1. Al<sub>2</sub>NP (P3m1): DFT-PBE lowest q = 0 optical phonon frequency ν<sub>opt</sub> (minus sign if imaginary) 148.1 cm⁻¹
2. hexagonal close-packed Rh, at 3 gigapascals: MEAM (force field) lowest q = 0 optical phonon frequency ν<sub>opt</sub> (minus sign if imaginary) 173.4 cm⁻¹
3. Li2HfMoO6 (R3): PET-OMat-S (machine-learned potential) lowest q = 0 optical phonon frequency ν<sub>opt</sub> (minus sign if imaginary) 142.3 cm⁻¹
4. MnGeSb<sub>2</sub>TeSe<sub>4</sub> (Cm): PET-OMat-S (machine-learned potential) lowest q = 0 optical phonon frequency ν<sub>opt</sub> (minus sign if imaginary) -75.72 cm⁻¹